formula & space group & theory & remark & ΔH$_{f}$ [eV per atom] \\
\hline
lead hafnium titanium oxide (Pb$_{2}$HfTiO$_{6}$) & P4/mmm & DFT (LDA) & doubtful: it includes the strain energy of another functional's geometry & -2.7 \\
tantalum tungsten zirconium silicide (Ta$_{2}$WZrSi$_{4}$) & Pmm2 & TPSS & doubtful: it includes the strain energy of another functional's geometry & -0.3 \\
tantalum vanadium sulfide (TaVS$_{5}$) & Pm & DFT-PBE & - & -0.5 \\
WPbS$_{3}$Se & P3m1 & DFT (LDA) & doubtful: it includes the strain energy of another functional's geometry & -0.2 \\
indium silver oxide (InAgO) & Cmme & DFT-PBEsol & - & -0.3 \\
ruthenium titanium silicide (RuTiSi$_{4}$) & R-3m & DFT-PBE & doubtful: it includes the strain energy of another functional's geometry & -0.3 \\
Ni4N & Pm-3m & DFT-r2SCAN & doubtful: it includes the strain energy of another functional's geometry & 0.1 \\
Cd$_{2}$AsI & R-3m & DFT-PBE & - & -0.2 \\
NiPtGeSi & Pmn2$_{1}$ & DFT (LDA) & - & -0.5 \\
indium aluminum oxide (In$_{3}$AlO$_{6}$) & R3 & SevenNet-0 (machine-learned potential) & - & -1.9 \\
Ni$_{3}$NaO$_{2}$F$_{6}$ & P2$_{1}$/c & PBE+U & - & -1.8 \\
Al$_{4}$SbAs$_{2}$P & P-42m & PET-OMat-S (machine-learned potential) & - & -0.4 \\
Ti$_{4}$S$_{5}$Se$_{3}$ & P3m1 & optB88-vdW & doubtful: it includes the strain energy of another functional's geometry & -1.3 \\
barium zirconium titanium oxide (Ba$_{2}$ZrTiO$_{6}$) & Fm-3m & DFT-PBE & - & -3.2 \\
Cd$_{4}$Mg$_{2}$S$_{3}$Se$_{3}$ & P3m1 & DFT-r2SCAN & - & -1.0 \\
CsAu3PCl & P3m1 & PET-MAD-S 1.6+D3(BJ) (machine-learned potential) & doubtful: it relaxed to a cell whose proportions differ from the given one's by over 8% & -0.4 \\
ScInGa2Se6 & R3 & DFT-PBE & doubtful: it includes the strain energy of another functional's geometry & -0.7 \\
B$_{2}$Al$_{4}$NAs$_{5}$ & P3m1 & PET-MAD-S 1.6 (machine-learned potential) & - & 0.0 \\
iridium molybdenum silicide (Ir$_{6}$MoSi$_{6}$) & P6/mmm & MACE-MPA-0 (machine-learned potential) & - & -0.2 \\
Ba$_{3}$Al$_{2}$In$_{2}$ intermetallic & Immm & rVV10 & doubtful: it includes the strain energy of another functional's geometry & -0.3 \\
GaB3N2As2 & Pmm2 & rev-vdW-DF2 & - & 0.1 \\
stannite ZnCu$_{2}$GeS$_{4}$ & I-42m & DFT-PBEsol & - & -0.5 \\
cadmium lead selenide (CdPbSe$_{2}$) & P4/mmm & PET-OMat-S (machine-learned potential) & - & -0.5 \\
palladium nickel silicide (PdNiSi) & F-43m & DFT-PBEsol & - & -0.2 \\